First-principles data

With transition-state theory on r2SCAN+rVV10, we obtain for the reaction aniline → NHPh* + H* (by N-H scission, opening one of the surface's Si-O bonds) on α-cristobalite SiO2(101) with 4.9 Q³ silanols per nm² (supercell area 1.63 nm², p_gas = 10 Pa) (remark: this method missed its lab check on sticking probabilities; the product can fall back, so it assumes a further step that takes 1 s; with estimated vibrations) a log10 of the site-normalised net rate (s⁻¹) at 150 °C, parallel reactions not considered of -22.4, a log10 of the site-normalised net rate (s⁻¹) at 250 °C, parallel reactions not considered of -20.9, a log10 of the site-normalised net rate (s⁻¹) at 350 °C, parallel reactions not considered of -19.9 and a log10 of the site-normalised net rate (s⁻¹) at 450 °C, parallel reactions not considered of -19.1. With r²SCAN, we obtain for an O atom (bonded to 1 In, 1 Ga and 2 Zn at 1.88 to 2.26 Å) in InGaZnO4 (amorphous, low density, 5.53 g/cm³) (pristine structure from quench run 4) (remark: such values missed their lab check; a learned potential made the glass) a NQCC C_Q for ¹⁷O of 3.19 MHz and a quadrupolar asymmetry of 0.16. Calculations on TiO2 in the rutile structure with Al on 2 of the Ti sites and 1 O site left vacant in 16 formula units (lowest arrangement found, (001) film at -1% biaxial strain, space group Fmm2) with r2SCAN+rVV10 (remark: not checked against measurements; the rutile cell can't hold a distortion that may lower it) yield an effective CN of Ti atoms of 5.6, a maximum titanium offset with respect to its site in the ideal structure of 0.40 angstrom and a maximum oxygen offset with respect to its site in the ideal structure of 0.19 angstrom. Calculations on an O atom (neighbours Zn at 1.88 Å (which has 4 O), Zn at 1.92 Å (4 O), In at 2.11 Å (6 O); 3.79 Å from the defect) at an O vacancy holding one H (charge -1; as H on metal; the missing O was bonded to 2 In and 2 Zn; nearest metals Zn at 1.9 Å, In at 2.1 Å, In at 2.1 Å, Zn at 2.5 Å and In at 3.2 Å) in non-crystalline In–Ga–Zn oxide with [In]:[Ga]:[Zn] = 5:1:6 with HSE06 ΔSCF on r2SCAN geometries (remark: not checked against measurements; a learned potential made the glass; it may ionize in a larger cell; metals trap two of the electrons, and in HSE06 such forms are almost never as stable as charge +1; without the cell's charged background, about 0.2 eV higher per unit of positive charge) yield an O 1s core-level binding energy shift relative to the O average in the defect-free film of -0.43 eV. Calculations on the reaction Ni(Cp)* → Ni(cyclo[CCHCHCHCH])* + H* on Ni/Si-terminated NiSi(010) (axes b < a < c) with harmonic transition-state theory on RPBE//rev-vdW-DF2 yield a 200 °C forward rate constant, log10(k/s⁻¹) of 0.2, a 300 °C forward rate constant, log10(k/s⁻¹) of 2.5, a 400 °C forward rate constant, log10(k/s⁻¹) of 4.2 and a lg(k_rev/s⁻¹) at 300 °C, site-normalised, unit coverages of 2.5. With self-consistent HSE06 on r2SCAN+rVV10 geometries, we obtain for a short-circuited NiSi2(001)/ZrO2(001)/NiSi2(001) capacitor with a ferroelectric Pca2_1 film and Ni-terminated electrodes (ferroelectric: 8 cation layers, single domain, electrodes: fluorite-type NiSi2 strained to the ferroelectric, interfaces: abrupt, polarization reference: cubic fluorite) (remark: the same calculation in HSE06 missed its lab check; the electrode is strained by up to 5.8%; a hybrid is unreliable in the metal) a φBn at the interface where P points from the electrode into the film of 3.10 eV, an electron barrier height for polarization directed toward the interface of 3.02 eV, a depth of the valence-band maximum below the electrode Fermi level (P away from the interface) of 2.42 eV and a Φp (P pointing toward the interface) of 2.50 eV. With r²SCAN, we obtain for migration of the H interstitial in orthorhombic molybdenum nitride MoN (Pnma, no. 62) (at the highest-energy saddle point for 3D diffusion, H coordinated by 1 N) a lower vibrational energy ħω of H perpendicular to the migration path (host atoms fixed) of 145 meV and a higher H vibrational frequency ħω normal to the jump path in a rigid host lattice of 162 meV. With DD-r2SCAN, we obtain for W on Ga's site in beta-Ga2O3 (C2/m) (on the Ga site with 6 O neighbours at a mean 2.00 Å, net spin 1 μB at charge +2 and 2 μB at charge +1) (remark: the carrier changes its orbital on the way; the host also self-traps holes; from an extrapolated curve; such barriers missed their lab check, and real ones can be far lower) a classical hole trapping barrier from configuration-coordinate potential energy curves, defect charge +1 before capture of 1.53 eV. Calculations on dissociative electron attachment to gas-phase CoCl2(PH3) yielding Cl⁻ and CoCl(PH3) with ωB97M-V//ωB97X-D3(BJ) (remark: not checked against measurements) yield a thermochemical threshold at 0 K of -0.16 eV. Calculations on polar orthorhombic (Pca21) ZrO2 with Sc on 6.25% of the cation sites and compensating vacancies on 1.56% of the O sites (clamped to the polar phase's (001) plane at 0% biaxial strain, in its own lowest orientation, one quasi-random Zr30Sc2O63 cell) with r²SCAN (remark: not checked against measurements) yield a smallest pseudocubic lattice constant of 5.071 angstrom, a pseudocubic lattice parameter bpc, with apc ≤ bpc ≤ cpc of 5.107 angstrom and a long-axis lattice parameter of the pseudocubic cell of 5.276 angstrom. With LC-ωPBE-D3(BJ)/SMD//B3LYP-D4, we obtain for the aqueous reaction HF + SiF2(OH)(CH2SiH3) → SiH3(CH3) + SiF3(OH) (undissociated molecules at 1 mol/L in pure water, no explicit solvent) (remark: checked against only a few measurements; the continuum hydrates HF too weakly) a Gibbs free energy of reaction at 25 °C of -100.4 kJ mol⁻¹. With harmonic transition-state theory on RPBE//rev-vdW-DF2, we obtain for the reaction Ru(EtCp)2* → Ru(EtCp)* + (EtCp)* on Ru(0001) precovered with 3.8 NH per nm² (cell cross-section 1.59 nm^2) (remark: a lower path, on which other bonds change too, may exist; the path may rise further; only an estimate, as no saddle converged; may be too fast, as any rise to the separated fragments isn't counted; the reactant is unbound in this method, so this means little) a 200 °C forward rate constant, log10(k/s⁻¹) of -8.2, a 300 °C forward rate constant, log10(k/s⁻¹) of -4.4 and a 400 °C forward rate constant, log10(k/s⁻¹) of -1.7. Calculations on the reaction chain-C6* → CCCC* + C2* on Ni-terminated δ-Ni2Si(100) (axes b < a < c) (chain-C6: a chain of bare carbon atoms) with optB88-vdW//rev-vdW-DF2 (remark: the same calculation in rev-vdW-DF2 missed its lab check) yield an Ea from the adsorbed reactant of 1.60 eV. Calculations on the 180° domain wall on (100) in polar orthorhombic (Pca21) Hf0.5Zr0.5O2 (with the tetragonal pattern reversed and the polar layers in register, cations ordered in planes that alternate along c, at +1% biaxial strain across the polar axis) with r2SCAN+rVV10 (remark: not checked against measurements) yield a theoretical electronic band gap (of a single domain, on the supercell's k-mesh) of 4.49 eV, a theoretical electronic band gap (with the walls, on the supercell's k-mesh) of 4.25 eV, an E_VBM − E_VBM(single domain) of 0.22 eV and a change in conduction band minimum from the single-domain value of -0.02 eV. Calculations on a Si atom (bonded to 4 Si at 2.33 to 2.34 Å; 2.6 Å from the defect's centre; 8.9 Å into the Si from the interface) at interstitial H (charge -1; 9.0 Å into the Si from the interface) in a stack of SiO2/Si(001) interface at a compressive biaxial strain of 1.5% with r2SCAN ΔSCF on HSE06 geometries (remark: atoms' shifts narrowly missed their lab check; one small model of the interface; the frozen core made Si's shifts 12% too large in test molecules) yield a Si 2p binding energy shift with respect to the same atom without the defect of -0.57 eV. Calculations on an O atom (bonded to 2 Ga and 1 Zn; 2.63 Å from the defect) at an O vacancy holding one H (charge -1; as H on metal; the missing O was bonded to 3 Ga; nearest metals Ga at 1.8 Å, Ga at 2.4 Å, Ga at 2.5 Å, Ga at 2.6 Å and Zn at 3.0 Å) in amorphous gallium zinc oxide with an atomic Ga:Zn ratio of 2:1 with HSE06 on r2SCAN geometries (remark: such values missed their lab check; a learned potential made the glass; metals trap two of the electrons, and in HSE06 such forms are almost never as stable as charge +1) yield a NQCC C_Q for ¹⁷O of 4.97 MHz.